{"compound": "nickel", "space_group": "No. 225", "system": "unsupported (111) film with a thickness of 2.2 nm, made, thickness of 11 atomic planes", "method": "RPBE on rescaled PBEsol geometries", "remark": "this method missed its lab check on elements' work functions", "work function [eV]": 4.82}
{"compound": "iridium monosilicide", "space_group": "No. 62", "system": "unsupported (101) film with a thickness of 1.25 nm, made, atomic layers: 18, termination: Ir on Si (both surfaces), as-cut outer layer spacing: 0.21 Å", "method": "DFT (r2SCAN)", "remark": "this method missed its lab check on elements' work functions; magnetic here, unlike the bulk, perhaps spuriously", "work function [eV]": 4.63}
{"compound": "diplatinum silicide", "space_group": "No. 139", "system": "freestanding 0.45-nm-diameter nanowire oriented along the [100] direction, 4 atoms per unit cell, composition Pt2Si2", "method": "RPBE on rescaled r2SCAN geometries", "remark": "this method missed its lab check on elements' work functions; counted from a Fermi level inside its gap", "work function [eV]": 4.94}
{"compound": "ditantalum silicide", "space_group": "No. 140", "system": "freestanding 0.85-nm-diameter nanowire oriented along the [001] direction, 18 atoms per unit cell, composition Ta12Si6", "method": "RPBE on rescaled r2SCAN geometries", "remark": "this method missed its lab check on elements' work functions", "work function [eV]": 3.77}
{"compound": "initially unpassivated rhodium (100) surface with nitrogen adsorbed to an areal density of 0.9 atoms/nm²", "system": "cell area 1.15 nm²", "method": "rev-vdW-DF2//r2SCAN+rVV10", "remark": "r2SCAN+rVV10 missed its lab check on level shifts", "work function [eV]": 5.42, "change in work function from the unmodified surface [eV]": 0.04}
{"compound": "titanium disilicide", "space_group": "No. 63", "system": "unsupported (010) film with a thickness of 2.25 nm, made, atomic layers: 16, termination: Si on Ti (both surfaces), as-cut outer layer spacing: 1.99 Å", "method": "RPBE on rescaled r2SCAN geometries", "remark": "this method missed its lab check on elements' work functions", "work function [eV]": 5.04}
{"compound": "an adlayer of CH3 on Ir(100)", "system": "1.19 nm² cell", "method": "rev-vdW-DF2", "work function (0.8 per nm²) [eV]": 5.61, "mean Bader charge per adsorbate (0.8 per nm²) [e]": -0.09, "work function (3.4 per nm²) [eV]": 5.20, "mean Bader charge per adsorbate (3.4 per nm²) [e]": -0.11, "work function (5.0 per nm²) [eV]": 5.02, "mean Bader charge per adsorbate (5.0 per nm²) [e]": -0.13}
{"compound": "Al3Cu2", "space_group": "No. 164", "system": "unsupported (11-20) film with a thickness of 0.61 nm, made, thickness of 3 atomic planes", "method": "RPBE on rescaled r2SCAN geometries", "remark": "this method missed its lab check on elements' work functions", "work function [eV]": 4.41}
{"compound": "tantalum monocarbide", "space_group": "No. 225", "system": "unsupported (100) film with a thickness of 1.12 nm, made, thickness of 5 atomic planes", "method": "PBEsol on rescaled r2SCAN geometries", "remark": "this method missed its lab check on elements' work functions", "work function [eV]": 3.73}
{"compound": "titanium trialuminide", "space_group": "No. 139", "system": "unsupported (101) film with a thickness of 1.13 nm, made, D022, 13 layers thick, both faces Al-terminated, termination plane 0.87 Å over the next Al layer", "method": "RPBE on rescaled r2SCAN geometries", "remark": "this method missed its lab check on elements' work functions", "work function [eV]": 3.98}
{"compound": "adlayer of atomic Ni on Ni/Si-terminated NiSi(010) (axes b < a < c)", "system": "A = 1.16 nm²", "method": "rev-vdW-DF2", "remark": "the surface itself rearranges; may be far too high, as forms that rebuild the surface were set aside", "work function (17.3 per nm²) [eV]": 4.95, "mean Bader charge per adsorbate (17.3 per nm²) [e]": -0.19}
{"compound": "cubic TaN(100), bare before modification, with each of 5.2 N per nm² replaced by 2 O", "system": "cell area 0.77 nm²", "method": "r2SCAN+rVV10", "remark": "a rebuilt layer, which a real surface needn't reach; the slab may be too thin; the starting surface has a lower form", "work function [eV]": 5.04, "change in work function from the unmodified surface [eV]": 1.92}
{"compound": "AlCu3", "space_group": "No. 59", "system": "freestanding 0.63-nm-diameter nanowire oriented along the [100] direction, 11-atom periodic unit of composition Al3Cu8, a shorter than b", "method": "PBEsol on rescaled r2SCAN geometries", "remark": "this method missed its lab check on elements' work functions", "work function [eV]": 4.03}
{"compound": "pristine CoSi2(111) slab with Si-Co-Si trilayer termination after I adsorption at 8.2 per nm²", "system": "cell area 1.10 nm²", "method": "RPBE//r2SCAN+rVV10", "work function [eV]": 3.85, "change in work function from the unmodified surface [eV]": -1.20}
{"compound": "zirconium trialuminide", "space_group": "No. 139", "system": "freestanding 1.36-nm-diameter nanowire oriented along the [110] direction, D0_23, 48-atom axial repeat (Al36Zr12)", "method": "DFT (r2SCAN)", "remark": "this method missed its lab check on elements' work functions; magnetic here, unlike the bulk, perhaps spuriously", "work function [eV]": 3.99}
{"compound": "initially bare VN(100), after replacing 1.5 N per nm² by 3 Cl each", "system": "0.67 nm² cell", "method": "rev-vdW-DF2//r2SCAN+rVV10", "remark": "its electronic state is in doubt", "work function [eV]": 5.72, "change in work function from the unmodified surface [eV]": 1.68}
{"compound": "platinum silicide", "space_group": "No. 62", "system": "unsupported (001) film with a thickness of 1.79 nm, made, atomic layers: 24, termination: Si on Pt (both surfaces), as-cut outer layer spacing: 0.66 Å", "method": "DFT (r2SCAN)", "remark": "this method missed its lab check on elements' work functions", "work function [eV]": 4.85}
{"compound": "zirconium disilicide", "space_group": "No. 63", "system": "unsupported (010) film with a thickness of 3.22 nm, made, atomic layers: 21, termination: Si on Zr (both surfaces), as-cut outer layer spacing: 2.14 Å", "method": "PBEsol on rescaled r2SCAN geometries", "remark": "this method missed its lab check on elements' work functions", "work function [eV]": 5.30}
{"compound": "initially unpassivated ruthenium (10-10) surface with fluorine adsorbed to an areal density of 4.4 atoms/nm²", "system": "cell area 0.92 nm²", "method": "RPBE//r2SCAN+rVV10", "remark": "its electronic state is in doubt; r2SCAN+rVV10 missed its lab check on level shifts; r2SCAN+rVV10's magnetism here may be an artefact", "work function [eV]": 5.75, "change in work function from the unmodified surface [eV]": 1.18}
{"compound": "initially unpassivated silver (111) surface with sulfur adsorbed to an areal density of 3.5 atoms/nm²", "system": "cell area 0.86 nm²", "method": "RPBE//r2SCAN+rVV10", "remark": "r2SCAN+rVV10 missed its lab check on level shifts", "work function [eV]": 5.44, "change in work function from the unmodified surface [eV]": 1.18}
{"compound": "Al3Ru2", "space_group": "No. 139", "system": "freestanding 0.63-nm-diameter nanowire oriented along the [100] direction, 7 atoms per unit cell, composition Al4Ru3", "method": "DFT (r2SCAN)", "remark": "this method missed its lab check on elements' work functions; magnetic here, unlike the bulk, perhaps spuriously", "work function [eV]": 3.88}
{"compound": "AlOs", "space_group": "No. 221", "system": "unsupported (100) film with a thickness of 0.75 nm, made, 5-atomic-layer slab with two Al-terminated surfaces", "method": "DFT (r2SCAN)", "remark": "this method missed its lab check on elements' work functions", "work function [eV]": 3.05}
{"compound": "O adlayer on the Al-terminated Ni2Al3(10-11) surface", "system": "A = 1.21 nm²", "method": "rev-vdW-DF2", "remark": "the surface itself rearranges", "work function (6.6 per nm²) [eV]": 4.90, "mean Bader charge per adsorbate (6.6 per nm²) [e]": -1.73, "work function (12.4 per nm²) [eV]": 4.79, "mean Bader charge per adsorbate (12.4 per nm²) [e]": -1.71}
{"compound": "copper dialuminide", "space_group": "No. 140", "system": "unsupported (101) film with a thickness of 0.75 nm, made, atomic layers: 12, termination: Al on Cu (both surfaces), as-cut outer layer spacing: 0.34 Å, adsorbate: F (ordered, top surface), coverage: 4.3 atoms/nm²", "method": "PBEsol on rescaled r2SCAN geometries", "remark": "this method missed its lab check on elements' work functions", "work function (mean of the top and bottom faces) [eV]": 4.88}